Calculated properties

PW6B95-D3(BJ)//ωB97X-D3(BJ) gives the gas-phase ligand exchange NiH(tmeda)Cl + AlH3 → NiH2(tmeda) + AlH2Cl (tmeda: tetramethylethylenediamine) (remark: not checked against measurements; a ground state's spin is unsure) a H(TS) − ΣH(isolated starting reactants) at 298 K for step 2 of 2 on the singlet path of -143.0 kJ mol⁻¹.
rev-vdW-DF2 predicts that an ordered monolayer of the phosphonic acid C6H7O3P (R-PO(OH)2 → RPO3H* + H*, R = phenyl, H* on a surface anion) on pristine (010) surface of β-Ga$_2$O$_3$ (areal density 2.91 nm⁻², 2-molecule supercell) (remark: this kind of calculation missed its lab check; such tilts were far too large; protons moved, so the layer isn't quite the equation's product; includes a rearrangement of the surface) has a mean polar angle of the tail axes w.r.t. the surface normal of 26.5 degrees.
r²SCAN gives an Al vacancy near the interface of Si3N4 on the polar faces of Al0.25Ga0.75N (5.8 Å into the Al0.25Ga0.75N from interface 1, the metal face, (0001), of Al0.25Ga0.75N against Si3N4, at a site bonded to 4 N) (remark: one site in one model; a metastable level in HSE06; the defect moves or rebonds away from this site; the same calculation in HSE06 missed its lab check) a +3/+2 CTL relative to the Al$_{0.25}$Ga$_{0.75}$N VBM of 0.56 eV, a +2/+1 CTL relative to the Al$_{0.25}$Ga$_{0.75}$N VBM of 0.42 eV and a +1/0 CTL relative to the Al$_{0.25}$Ga$_{0.75}$N VBM of 0.03 eV.
HSE predicts that substitutional cobalt (Co$_\text{C}$) in diamond (carbon) (overall spin moment 2 μB when the defect charge is -1, 3 μB when it is -2) (remark: such barriers missed their lab check, and real ones can be far lower) has a classical barrier for electron capture at charge state -1 (configuration-coordinate diagram) of 0.35 eV and a Marcus-theory energy barrier to electron capture, initial charge -1 of 0.34 eV.
PBEsol on rescaled r²SCAN geometries gives the B-C interstitial pair in elemental ruthenium (space group P6$_3$/mmc) (96-site supercell, B–C distance 1.78 Å, 3 shared host neighbors, B coordinated by 6 Ru and C by 6 Ru) (remark: not checked against measurements; may not be converged with the cell's size) a binding energy of the complex (positive if association is favoured) of -0.151 eV.
optB88-vdW//rev-vdW-DF2 predicts that Si3H8 adsorbed on Si-terminated CoSi2(111) precovered with 0.7 iPr-dad per nm² (1.49 nm² cell, iPr-dad: 1,4-diisopropyl-1,4-diazabutadiene) (remark: the same calculation in rev-vdW-DF2 missed its lab check on clean surfaces; the clean surface's cell may differ in width) has a change in adsorption energy relative to the clean surface (positive = weaker binding) of -0.21 eV.
r²SCAN on HSE06 geometries predicts that cobalt at the titanium position (Co$_\text{Ti}$) in tetragonal strontium titanium trioxide (charge +1, spin 1, about C1 symmetry, nucleus: O with 1 Co at 1.75 Å, 1 Ti at 2.27 Å and 4 Sr at 2.66 to 2.83 Å, 1.75 Å from the atom with the most spin) (remark: a lower, rearranged state exists; some of the distortion may be the host's own) has an e²qQ/h for ¹⁷O of -4.41 MHz and a spin-up minus spin-down electron count in the atom's Voronoi cell of 0.339 electrons.
r²SCAN+rVV10 predicts that a substrate-free HfO$_2$ film 6 cation layers thick, cut parallel to the (111) plane of the monoclinic P21/c crystal (clean surfaces, 2 Al substituting for Hf and 1 O vacancy per 49 Å² cell, dopants in the central layers) (remark: not checked against measurements) has an Al solution energy referenced to α-Al2O3 and m-HfO$_2$ of 1.639 eV per Al and a vacuum-level step change abs(ΔE$_{vac}$(doped) − ΔE$_{vac}$(undoped)) of 0.48 eV.
HSE predicts that an added In atom (bonded to 5 O at 2.02 to 2.32 Å; 2.1 Å into the amorphous Al2O3 from the interface) at In on Al's site (charge 0; 2.1 Å into the amorphous Al2O3 from the interface) in a stack of amorphous Al$_2$O$_3$ on an amorphous InGaZn$_4$O$_7$ substrate (remark: one small model of the interface) has a ground-state In partial charge from intrinsic atomic orbitals of 1.25 e.
ωB97M-V/SMD//B3LYP-D4 gives the breaking of the Ge-Se bond in a cluster model of GeSe, GeH$_2$(OH)-SeGeH$_3$, on reaction with HCl in the aqueous phase (associative reaction path, 1 M etchant as a preformed complex, 3 added explicit waters) (remark: this method missed its lab check) a gas-phase electronic energy component of the Gibbs free energy of activation at 25 °C of -31.4 kJ mol⁻¹, an implicit solvation contribution to the free energy barrier at 25 °C of 32.0 kJ mol⁻¹, a ΔZPE‡ at 25 °C of 5.7 kJ mol⁻¹, a ΔH‡_thermal (25 °C, excl. ZPE) of 1.8 kJ mol⁻¹ and a −TΔS‡ at 25 °C of 49.2 kJ mol⁻¹.
LAK on r²SCAN geometries gives an O atom (bonded to 2 In and 2 Ga; 3.70 Å from the defect) at an O vacancy holding one H (charge -1; as H on metal; the missing O was bonded to 4 In; nearest metals In at 1.7 Å, In at 2.3 Å, In at 2.4 Å, In at 2.7 Å and In at 3.2 Å) in amorphous In-Ga mixed oxide with a molar In-to-Ga ratio of 3:1 (remark: such values missed their lab check; a learned potential made the glass; it may ionize in a larger cell; metals trap two of the electrons, and in HSE06 such forms are almost never as stable as charge +1) a ¹⁷O quadrupolar coupling constant C_Q of -2.46 MHz.
HSE predicts that Cu on Si's site in 3C-SiC (space group F-43m) (3C polytype, charge +1, spin 1, about C3v symmetry, nucleus: C with 3 Si at 1.89 Å and 1 Cu at 2.03 Å, 2.03 Å from the atom with the most spin) has a smallest-magnitude principal component of the carbon-13 HFC tensor of -3.40 MHz, a ¹³C hyperfine principal value A$_2$ (intermediate in magnitude) of 4.42 MHz, a largest-magnitude principal value of the ¹³C hyperfine tensor of 4.42 MHz and a core contribution to A$_{iso}$(¹³C) of 0.40 MHz.
rev-vdW-DF2 predicts that Zr in place of one Ir atom 0.8 Å below the Si-terminated IrSi(011) surface (axes b < a < c) has a vertical position of Zr above the clean surface's outermost atoms of -0.30 Å, an off-center displacement of Zr of 0.55 Å, a closest zirconium–silicon contact distance of 2.62 Å, a closest zirconium–iridium contact distance of 2.75 Å, a Zr Bader charge of 1.50 e and a maximal displacement magnitude among host atoms of 0.85 Å.
HSE predicts that zinc at the aluminum position (Zn$_\text{Al}$) in α-aluminum(III) oxide (space group R$\bar{3}$c) (overall spin moment 2 μB when the defect charge is +1, 1 μB when it is 0) has a (1+/0) CTL above the VBM of 0.57 eV and a (1+/0) CTL below the CBM of 7.55 eV.
r²SCAN predicts that an O atom (bonded to 1 In, 1 Ga and 1 Zn at 1.88 to 2.08 Å) in amorphous In-Ga-Zn-O (In:Ga:Zn = 1:3:2) (non-defective cell, melt-quench realization 8) (remark: such values missed their lab check; a learned potential made the glass) has a ¹⁷O quadrupolar coupling constant C_Q of 2.90 MHz and an electric-field-gradient (EFG) asymmetry η of 0.42.
binary-encounter-Bethe (BEB) theory on G0W0 levels//ωB97X-D3(BJ) gives gaseous OsOCl2 (name: dichlorooxoosmium) (remark: not checked against measurements) a total ionisation cross section σ$_{ion}$ for 70 eV electrons of 13.6 Å², a total ionisation cross section σ$_{ion}$ for 100 eV electrons of 13.3 Å², a total ionisation cross section σ$_{ion}$ for 200 eV electrons of 10.6 Å², a total ionisation cross section σ$_{ion}$ for 500 eV electrons of 6.27 Å² and a total ionisation cross section σ$_{ion}$ for 1000 eV electrons of 3.81 Å².
r²SCAN+rVV10 gives Na on Sb's site in stibnite Sb2S3 (space group Pnma) (on the 4c site with 6 S neighbours at a mean 2.84 Å) a Na–S nearest-neighbour bond length for charge +2 of 2.69 Å, a sodium displacement from the lattice site in the +2 charge state of 1.68 Å, a Na–S nearest-neighbour bond length for charge 0 of 2.79 Å, a sodium displacement from the lattice site in the 0 charge state of 0.68 Å, a Na–S nearest-neighbour bond length for charge -2 of 2.80 Å and a sodium displacement from the lattice site in the -2 charge state of 0.26 Å.
r²SCAN+rVV10 predicts that polar orthorhombic HfO$_2$ (space group 29) with cation-site Gd at 12.5% and compensating O vacancies on 3.12% of the O sublattice ((111) film, -2% biaxial strain, Hf$_{28}$Gd$_4$O$_{62}$ SQS cell, homogeneous polarization switching with polar and spacer layers interchanged) (remark: this method missed its lab check; includes an atom's hop to another site; real films switch at far lower fields) has an intrinsic coercive field from the maximum slope of the switching path, forward of 12.0 MV/cm and an intrinsic coercive field from max. dE/dP along the path, backward switching of 4.0 MV/cm.
HSE06-D3(BJ)//r²SCAN+rVV10 gives the reaction H* + H* → H2(g) (recombinative desorption) at two top atoms that face each other across a trough (Ga-H and N-H) on otherwise bare GaN(10$\bar{1}$0) (in-plane supercell area 1.32 nm²) (remark: not checked against measurements) an energy of reaction to the separated products of 1.52 eV, a reaction energy with products still adsorbed of 1.34 eV and a desorption energy of the gas-phase product of 0.19 eV.
PBEsol ΔSCF on r²SCAN+rVV10 geometries gives a surface Ni atom (bonded to 4 Si, and to C of the adsorbate; 0.3 Å above the adsorbate-free surface's top heavy atom; one of 2 alike) beside intact adsorbed dicobalt hexacarbonyl tert-butylacetylene on pristine (010) facet of Pnma NiSi (smallest lattice constant b) (coverage 0.44 × 10¹⁴ cm⁻²) (remark: its lab check passed, but had no case like this; the thin slab distorts; the surface is metastable, as it has a lower form; partly dissociated, with a bond stretched by over 18%; a bond of the surface opens) a nickel 2p3/2 core-electron binding energy shift (ΔCEBE) from the same level in the substrate of -0.44 eV.
optB88-vdW//rev-vdW-DF2 gives the reaction Ru(dmbd)* → Ru* + dmbd* on Al/Ru-terminated RuAl(110) (dmbd: 2,3-dimethylbutadiene) (remark: the same calculation in rev-vdW-DF2 missed its lab check; a much lower path may exist; DFT didn't follow the whole path) an E$_{TS}$ − E$_{IS}$, with the adsorbed reactant as initial state of 1.23 eV.
LAK on r²SCAN geometries predicts that an In atom (bonded to 5 O; 3.30 Å from the defect) at interstitial H (charge -1; as H on metal; nearest metals Zn at 1.7 Å, In at 1.8 Å, In at 2.6 Å, In at 3.3 Å and Ga at 3.7 Å) in amorphous In-Ga-Zn-O (In:Ga:Zn = 3:2:1) (remark: such values missed their lab check, which had only other elements; a learned potential made the glass; usually not the lowest form at this charge) has a nuclear quadrupole interaction constant C_Q(¹¹⁵In) of -191 MHz.
r²SCAN on HSE06 geometries predicts that Sc on Hf's site next to Sc on Hf's site in HfZrO4 (space group Pc) (polar orthorhombic phase, Hf and Zr in alternate (001) planes, charge -1, spin 1/2, about C1 symmetry, nucleus: O with 2 Zr at 2.04 to 2.14 Å and 1 Hf at 2.15 Å, 2.77 Å from the atom with the most spin) (remark: this charge is never the stable one; in a test radical the isotropic part was over 25% off the all-electron value) has a ¹⁷O Fermi contact term of -6.09 MHz and an electron–nuclear dipolar coupling constant T for ¹⁷O (A∥ = A$_{iso}$ + 2T) of -4.88 MHz.
RPBE//rev-vdW-DF2 predicts that the Mo$_3$Si(110) surface reaction SiH$_3$Cl* → SiH$_3$* + Cl* (Si-terminated slab, 8.9 at./nm² of preadsorbed Si) (slab cell with a surface area of 1.35 nm²) (remark: it binds differently on the clean surface) has a transition-state destabilization relative to the clean surface, both energies referenced to the gas (positive = less stable) of 1.39 eV.
r²SCAN on r²SCAN+rVV10 geometries predicts that adsorbed atomic F on low-cristobalite SiO$_2$ (101) facet terminated by single silanols at 4.9/nm² (coverage 0.61 × 10¹⁴ cm⁻²) (remark: at best metastable, as a reacted form is lower; a bond of the surface opens) has an adsorbate-induced vacuum level shift relative to the adsorbate-free surface of -0.07 eV.
r²SCAN+rVV10 gives a Ge dangling bond (backed by two Si and one Ge) near the interface of SiO2 on relaxed Si0.5Ge0.5(001) (0.5 Å into the Si0.5Ge0.5 from interface 2, total charge 0, reaction: Ge-H + HF → Ge-F + H2) (remark: one path at one site in one model; the products have a lower arrangement; not checked against measurements) a final-state energy E$_{FS}$ measured from the neutral passivated site and gas-phase HF at infinite separation of 0.24 eV.
RPBE on r²SCAN+rVV10 geometries predicts that a shorted capacitor of wurtzite Al0.67Sc0.33N (0001) between Mo(110) electrodes (8 cation planes thick, ordered alloy with zigzag chains of the rarer cation, bcc Mo strained to fit the film, abrupt single-domain model, with W in place of the metal of the electrode's first plane at its top interface, polarized toward the top interface) (remark: not checked against measurements) has a top-interface electron barrier change from the unmodified interface of 0.07 eV.
RPBE//rev-vdW-DF2 gives the reaction W((CH3)3CN)2(N(CH3)2)2(g) + 3 SiH2I2(g) → WSi2(s) + 2 CH3C(CH2)CH3(g) + 2 CH3NCH2(g) + SiI2(g) + 2 NH3(g) + 4 HI(g) (remark: this method missed its lab check, putting depositions too far uphill) an electronic reaction energy ΔE$_r$ of 4.11 eV, a free energy of reaction, ΔG$_r$, at 200 °C and a partial pressure of 1 bar for each gas of -1.14 eV, a free energy of reaction, ΔG$_r$, at 300 °C and a partial pressure of 1 bar for each gas of -2.15 eV and a free energy of reaction, ΔG$_r$, at 400 °C and a partial pressure of 1 bar for each gas of -3.15 eV.
LDA predicts that polar orthorhombic (Pca21) Hf$_{0.5}$Zr$_{0.5}$O$_2$ with La on 3.12% of the cation sites and H on 1.56% of the anion sites (cell and ions relaxed to zero stress, single Zr$_{16}$Hf$_{15}$LaO$_{63}$H SQS cell) (remark: not checked against measurements) has a VRH bulk modulus of 225 GPa and a G$_H$ of 110 GPa.
RPBE on rescaled r²SCAN geometries gives a free-standing 1.32 nm thick (100) film of TaN (space group Fm-3m) (6 atomic layers) (remark: this method missed its lab check on elements' work functions) a workfunction ϕ of 2.97 eV.
rev-vdW-DF2 gives (CH3)2NNH2 on F/Mo(110) at an F precoverage of 10.7 atoms/nm² (slab cell with a surface area of 1.12 nm²) (remark: the layer rearranges into a higher form than its reference, and a lower one may exist; the layer has a lower arrangement that the search missed) a nearest surface Mo distance from adsorbate N of 2.29 Å, a max. C-N bond length (adsorbate) of 1.49 Å and a N–N bond length in the adsorbate of 1.47 Å.
ωB97M-V/SMD//B3LYP-D4 with 12 explicit outer waters gives [Ga(C$_6$H$_{12}$NO$_4$)(H$_2$O)$_2$]²⁺ dissolved in water (octahedral, singlet, ligand bound by 2 alcohol OH, 1 amine N and 1 carboxyl O, protonated at coordinated alcohol O ×2; ligand, in any protonation state: bicinate) a total IAO charge on the outer water molecules of 0.61 e.